DFT results

stannite-type CZTS, under uniaxial strain of +1.5% in the [100] direction | N12 | strain energy 0.654 meV/atom | stress along the uniaxial loading direction (positive for tension) 0.824 GPa
CdCu2GeS4 (space group I-4), fixed Cu2ZnGeS4 cell | r2SCAN meta-GGA | softest optical mode frequency at q = 0 (negative if unstable) 59.48 cm⁻¹
orthorhombic NbNi<sub>2</sub> (space group Immm) | DFT (PBEsol) | electronic density of states near the Fermi level (within about 0.2 eV) 0.728 states/eV per atom | ⟨v<sub>F</sub>⟩ 3.863 10⁵ m/s
orthorhombic Mg<sub>3</sub>Hf<sub>2</sub>TiIr<sub>3</sub>Al<sub>3</sub> (space group Imm2) | r2SCAN meta-GGA (remark: without LO-TO splitting) | highest-frequency Γ mode without LO–TO splitting 390 cm⁻¹